{"compound": "gaseous BH3(OH2)", "system": "name: aquatrihydridoboron", "method": "PBE0-D3(BJ)//ωB97X-D3(BJ)", "remark": "not checked against measurements", "vertical IE [eV]": 10.93, "adiabatic ionization energy [eV]": 9.29}
{"compound": "gaseous Mg(iPr-amd)", "system": "name: (N,N'-diisopropylacetamidinato)magnesium", "method": "ωB97M-V//ωB97X-D3(BJ)", "remark": "not checked against measurements", "vertical IE [eV]": 5.69, "adiabatic ionization energy [eV]": 5.54, "VEA [eV]": 0.39, "adiabatic electron affinity (AEA) [eV]": 0.58, "negative-ion vertical detachment energy [eV]": 0.67}
{"compound": "gaseous PH2I", "system": "name: iodophosphine", "method": "B2GP-PLYP-D3(BJ)//ωB97X-D3(BJ)", "vertical IE [eV]": 9.27}
{"compound": "gaseous [ZnCl2]2", "system": "name: zinc dichloride dimer", "method": "ωB97M-V//ωB97X-D3(BJ)", "vertical IE [eV]": 11.37}